Simulation summary

GGA-PBEsol gives cubic perovskite calcium titanate a CBM effective mass of 0.53 m_0.
In the lab, SnO2 (rutile, P42/mnm) shows an electron mass of 0.24 m_e. GLLB-SC predicts that anatase-type SnO2 [I41/amd] has a CBM effective mass of 0.28 m_0.
GGA-PBEsol predicts that cubic perovskite CsCdF3 [Pm-3m] has a CBM effective mass of 0.39 m_0.
MS2 predicts that Al2InAsSb2 [P3m1] (remark: doubtful: the gap is so narrow that the bands may be inverted) has a CBM effective mass of 0.10 m_0.